Ge4TeSe3 (R3m) by HSE06 hybrid DFT (remark: doubtful: it includes the strain energy of another functional's geometry) -> alloy formation enthalpy from the R3m parent compounds GeTe and GeSe 23.16 meV per atom